{"formula": "TiNbRu2", "sg": "P4/mmm", "case": "(110) surface, 6.6 Å film", "xc": "DFT-PBE", "WF [eV]": 4.50}
{"formula": "ordered Sn0.5Ge0.5O2", "sg": "Cmmm, No. 65", "case": "neutral Ge-on-Sn antisite defect (GeSn), pure-element reservoirs, 24-atom supercell", "xc": "DFT-PBEsol", "formation enthalpy [eV]": 0.08}